First-principles data

When tetragonal NiSbO₄ [No. 109] (at the lattice parameters of NiPO₄) is calculated with GGA-PBEsol, the net moment is 0.15 μB per atom. We ran GGA-PBEsol on tetragonal Mn₄HgO₅ [No. 87] and found that its net moment is 1.91 μB per atom.